Computed values

ScGeSe2I (space group I-4m2, No. 119), ε_biax = -2.4% in the (001) plane; SevenNet-l3i5 (machine-learned potential); energy relative to the unstrained structure: 7.362 meV atom⁻¹; average in-plane stress (tensile positive): -1.620 GPa
Ga2TeSe (space group R3m), +2% biaxial strain in the (0001) plane, other dimensions held; PBE+D3(BJ); energy relative to the unstrained structure: 6.002 meV atom⁻¹; average in-plane stress (tensile positive): 1.810 GPa
Mo2S3Te (space group P-6m2), -1% biaxial strain in the (0001) plane; PBE+D3(BJ); energy relative to the unstrained structure: 2.722 meV atom⁻¹; average in-plane stress (tensile positive): -2.139 GPa
ZrTiS2Se2 (space group P3m1), -4.5% biaxial strain in the (0001) plane; r2SCAN+rVV10; energy relative to the unstrained structure: 46.27 meV atom⁻¹; average in-plane stress (tensile positive): -7.376 GPa
ScN (space group Fm-3m, No. 225), uniaxially strained by +2% along [111], zero transverse strain; MACE-MPA-0 (machine-learned potential); energy relative to the unstrained structure: 6.009 meV atom⁻¹; σ_uniaxial (tensile > 0): 8.288 GPa
SiGe (space group Imm2, No. 44), uniaxially strained by +1.6% along [100], zero transverse strain; Tersoff (force field); energy relative to the unstrained structure: 2.833 meV atom⁻¹; σ_uniaxial (tensile > 0): 2.643 GPa
In6AlGaS8 (space group Amm2, No. 38), ε_biax = +1.2% in the (010) plane; r2SCAN; energy relative to the unstrained structure: 1.271 meV atom⁻¹; average in-plane stress (tensile positive): 0.681 GPa
Ba3HfTi2O9 (space group Pmm2, No. 25), uniaxial strain ∥ [010]: +1.6%; r2SCAN; energy relative to the unstrained structure: 2.494 meV atom⁻¹; σ_uniaxial (tensile > 0): 3.874 GPa
In2Al2PAs3 (space group R3m, No. 160), (11-20) in-plane biaxial strain of -2.4%, no out-of-plane cell relaxation; CHGNet 0.3.0 (machine-learned potential); energy relative to the unstrained structure: 8.240 meV atom⁻¹; average in-plane stress (tensile positive): -2.786 GPa
α-Li3N, ε_biax = +1% in the (0001) plane; r2SCAN; energy relative to the unstrained structure: 1.075 meV atom⁻¹; average in-plane stress (tensile positive): 1.547 GPa
PbGeCSi (space group P3m1, No. 156), ε_biax = -3.6% in the (0001) plane; B3PW91 (remark: doubtful: it includes the strain energy of another functional's geometry); energy relative to the unstrained structure: 45.43 meV atom⁻¹
Mo3InTe3 (space group P6_3/m, No. 176), uniaxial strain ∥ [11-20]: +2%; LDA; energy relative to the unstrained structure: 1.209 meV atom⁻¹; σ_uniaxial (tensile > 0): 0.792 GPa
cubic InN, ε_biax = -2% in the (001) plane; PET-OMat-S (machine-learned potential); energy relative to the unstrained structure: 6.030 meV atom⁻¹; average in-plane stress (tensile positive): -3.051 GPa
Sc2InAlN4 (space group P2/m, No. 10), ε_biax = -1% in the (010) plane; PBE; energy relative to the unstrained structure: 3.330 meV atom⁻¹; average in-plane stress (tensile positive): -4.602 GPa
ZnGeTi2O6 (space group R3, No. 146), ε_biax = -3% in the (0001) plane; r2SCAN (remark: doubtful); energy relative to the unstrained structure: 13.59 meV atom⁻¹
HfZr2S3Se3 (space group P3m1), -1.5% uniaxial strain along [11-20]; r2SCAN+D3(BJ); energy relative to the unstrained structure: 2.260 meV atom⁻¹; σ_uniaxial (tensile > 0): -1.973 GPa
In6Sb5N (space group P31m, No. 157), (0001) in-plane biaxial strain of -3.6%, no out-of-plane cell relaxation; PET-OMAD-S (machine-learned potential); energy relative to the unstrained structure: 30.29 meV atom⁻¹; average in-plane stress (tensile positive): -4.822 GPa
MgGeO3 (space group C2/m, No. 12), ε_biax = +3% in the (001) plane; SevenNet-l3i5 (machine-learned potential); energy relative to the unstrained structure: 3.234 meV atom⁻¹; average in-plane stress (tensile positive): 1.704 GPa
TaNbV (space group Imma, No. 74), ε_biax = -1.5% in the (001) plane; PBE; energy relative to the unstrained structure: 6.661 meV atom⁻¹; average in-plane stress (tensile positive): -4.116 GPa
InAlPAs (space group R3m, No. 160), ε_biax = +1% in the (10-10) plane; PET-MAD-S 1.6 (machine-learned potential); energy relative to the unstrained structure: 1.831 meV atom⁻¹; average in-plane stress (tensile positive): 1.215 GPa
yavapaiite-type BaMoP2O8, uniaxial strain ∥ [001]: -1%; MACE-MPA-0 (machine-learned potential); energy relative to the unstrained structure: 0.340 meV atom⁻¹; σ_uniaxial (tensile > 0): -0.724 GPa
Mn2Fe2CoNi3 (space group P4mm, No. 99), ε_biax = -1.5% in the (001) plane; MEAM (force field); energy relative to the unstrained structure: 4.395 meV atom⁻¹; average in-plane stress (tensile positive): -4.198 GPa
Al2AsP (space group P-4m2, No. 115), uniaxial strain ∥ [110]: -1%; PBE+D3(BJ) (remark: doubtful: it includes the strain energy of another functional's geometry); energy relative to the unstrained structure: -0.590 meV atom⁻¹
InGa3Al2N6 (space group P-4m2), -1.5% biaxial strain in the (110) plane; PET-OMat-S (machine-learned potential); energy relative to the unstrained structure: 4.330 meV atom⁻¹; average in-plane stress (tensile positive): -3.910 GPa